Calculated properties

According to GGA-PBEsol, C_i in trigonal PtAs [No. 164] has a binding energy of a single interstitial C atom of -3.01 eV, a lattice volume expansion due to a single carbon interstitial of 7.5 Å3 and a ΔM_tot of the cell on adding one C atom of 0.00 Bohr magnetons.

According to r²SCAN, interstitial C in Sc4HfN5 [Immm] has a binding energy of a single interstitial C atom of -4.48 eV, a lattice volume expansion due to a single carbon interstitial of 13.0 Å3 and a ΔM_tot of the cell on adding one C atom of 0.00 Bohr magnetons.

At the r²SCAN level, C_i in hexagonal NdNi6Ge4 [No. 187] (remark: 4f moments left out) shows a binding energy of a single interstitial C atom of -2.39 eV, a lattice volume expansion due to a single carbon interstitial of 8.6 Å3 and a ΔM_tot of the cell on adding one C atom of 0.00 Bohr magnetons.

At the r²SCAN level, C_i in rhombohedral Sc3Zr5N8 [No. 166] (remark: with one N atom pushed out of its site) shows a binding energy of a single interstitial C atom of -4.22 eV and a lattice volume expansion due to a single carbon interstitial of 11.6 Å3.

At the r²SCAN level, interstitial C in Fe7Pt6 [R-3m] shows a binding energy of a single interstitial C atom of -1.97 eV, a lattice volume expansion due to a single carbon interstitial of 10.1 Å3 and a ΔM_tot of the cell on adding one C atom of -0.93 Bohr magnetons.

According to r²SCAN, C_i in hexagonal Mn3Fe2Ge3 [No. 193] has a binding energy of a single interstitial C atom of -0.43 eV, a lattice volume expansion due to a single carbon interstitial of -3.6 Å3 and a ΔM_tot of the cell on adding one C atom of -3.19 Bohr magnetons.

According to r²SCAN, C_i in orthorhombic HfZr2N4 [No. 63] (remark: may include the filling of a band) has a binding energy of a single interstitial C atom of -2.23 eV.

At the r²SCAN level, C_i in orthorhombic Sr3Sn5 [No. 63] shows a binding energy of a single interstitial C atom of -2.57 eV, a lattice volume expansion due to a single carbon interstitial of -1.2 Å3 and a ΔM_tot of the cell on adding one C atom of 0.00 Bohr magnetons.

At the r²SCAN level, interstitial C in Pd4In3 [R-3] shows a binding energy of a single interstitial C atom of -3.22 eV, a lattice volume expansion due to a single carbon interstitial of 10.4 Å3 and a ΔM_tot of the cell on adding one C atom of 0.00 Bohr magnetons.

According to r²SCAN, interstitial C in Mg17GaAl11 [Cm] has a binding energy of a single interstitial C atom of -1.26 eV, a lattice volume expansion due to a single carbon interstitial of 2.1 Å3 and a ΔM_tot of the cell on adding one C atom of 0.00 Bohr magnetons.

According to r²SCAN, interstitial C in Ta3AlC2 [P63/mmc] has a binding energy of a single interstitial C atom of -1.28 eV, a lattice volume expansion due to a single carbon interstitial of 6.0 Å3 and a ΔM_tot of the cell on adding one C atom of 0.00 Bohr magnetons.

According to r²SCAN, interstitial C in ScTaN2 [P63/mmc] has a binding energy of a single interstitial C atom of -5.64 eV, a lattice volume expansion due to a single carbon interstitial of 12.6 Å3 and a ΔM_tot of the cell on adding one C atom of 0.00 Bohr magnetons.

According to r²SCAN, C_i in orthorhombic Sc3RhO [No. 63] has a binding energy of a single interstitial C atom of -0.13 eV, a lattice volume expansion due to a single carbon interstitial of 6.2 Å3 and a ΔM_tot of the cell on adding one C atom of 0.00 Bohr magnetons.

At the r2SCAN+rVV10 level, C_i in orthorhombic MgHg2Se2S [No. 36] shows a binding energy of a single interstitial C atom of -4.59 eV, a lattice volume expansion due to a single carbon interstitial of 5.2 Å3 and a ΔM_tot of the cell on adding one C atom of 2 Bohr magnetons.

According to r²SCAN, C_i in WC-type niobium nitride has a binding energy of a single interstitial C atom of -5.19 eV, a lattice volume expansion due to a single carbon interstitial of 12.5 Å3 and a ΔM_tot of the cell on adding one C atom of 0.00 Bohr magnetons.

At the r²SCAN level, C_i in orthorhombic ruthenium sesquisilicide [No. 60] shows a binding energy of a single interstitial C atom of -3.45 eV, a lattice volume expansion due to a single carbon interstitial of 8.4 Å3 and a ΔM_tot of the cell on adding one C atom of 0.00 Bohr magnetons.